At the r2SCAN level, AlMnV4 [#123] shows a lattice constant a of 2.971 Å, a c-axis lattice parameter of 8.855 Å, a theoretical density of 6.069 g/cm3, an average nearest-neighbor distance of 2.549 Å and a shortest interatomic distance of 2.529 Å.